Calculations on rhombohedral AlRuBi2O6 (#148) with WC (remark: doubtful: it includes the strain energy of another functional's geometry) yield a formation energy per atom of -1.59 eV atom⁻¹.
With HSEsol, we obtain for CrPd5Te (P4/mmm) a magnetic moment of 0.00 μB per atom.